Crystal  Case  Method  Remark  Anisotropic part (A∥ − A_iso)/2 of the ⁶³Cu hyperfine interaction [MHz]
α-Al₂O₃  Cu interstitial adjacent to a C atom occupying an O lattice site, charge 0, spin 1/2, about C1 symmetry, nucleus: Cu with 1 C at 1.91 Å, 5 O at 2.04 to 2.10 Å and 2 Al at 2.21 to 2.23 Å, part of the defect and with the most spin  PBEsol on HSE06 geometries  transition-metal guests' couplings missed their lab check; the orbital term is left out, and may be large  153